DFT results

* CuNi$_2$O$_3$ (space group Ama2): HSE06 atomic volume 9.4 Å^3/atom
* Li$_4$CrSi$_5$N$_{10}$ (space group Cm): r²SCAN atomic volume 9.8 Å^3/atom
* MnScThO5 (space group Pc): r2SCAN+U atomic volume 12.3 Å^3/atom
* Mo$_2$PdCu (space group P4/nmm): r²SCAN atomic volume 14.6 Å^3/atom
* CaY2HfSe6 (space group C2): r²SCAN atomic volume 28.6 Å^3/atom
* technetium trioxide (space group Pm-3m): HSE06 atomic volume 12.7 Å^3/atom
* Pt3AgO (space group Pm): r²SCAN atomic volume 14.8 Å^3/atom
* InZrN (space group P4/nmm): r²SCAN atomic volume 18.5 Å^3/atom
* Cs2NiSe3 (space group C2/m), no spin: r²SCAN atomic volume 33.6 Å^3/atom
* WOI$_2$ (space group C2/m): r2SCAN+rVV10 atomic volume 28.6 Å^3/atom
* ScRhB (space group P-62m): r²SCAN atomic volume 12.9 Å^3/atom
* YMoSbO7 (space group P-1): r2SCAN+rVV10 atomic volume 12.0 Å^3/atom
* ordered Ge$_{0.25}$Si$_{0.75}$ (space group P-4m2): r²SCAN atomic volume 20.7 Å^3/atom
* Ca$_3$Sc (space group P4/nmm): r²SCAN atomic volume 38.2 Å^3/atom
* NbPTe$_3$Se (space group P2): r2SCAN+rVV10 atomic volume 25.9 Å^3/atom
* Mn$_2$Os$_2$O$_7$ (space group I4$_1$22): r²SCAN atomic volume 11.3 Å^3/atom
* Cu$_2$BeO$_3$ (space group I-4m2): r2SCAN+U atomic volume 9.4 Å^3/atom
* MgSc$_2$WTe$_6$ (space group P1): r2SCAN+rVV10 atomic volume 28.8 Å^3/atom
* Al$_2$RuVO$_6$ (space group R3): r2SCAN+U atomic volume 9.3 Å^3/atom
* Cu2Co3O5 (space group C2/m): r2SCAN+U atomic volume 9.8 Å^3/atom
* CoNi$_2$Cu$_2$ (space group P4/nmm): r²SCAN atomic volume 10.9 Å^3/atom
* NbGe5 (space group I4/mcm): r²SCAN atomic volume 18.8 Å^3/atom
* CaCoCrVSe6 (space group Cm): r²SCAN atomic volume 22.8 Å^3/atom
* Sc$_5$MgSi (space group P2/m): r²SCAN atomic volume 22.8 Å^3/atom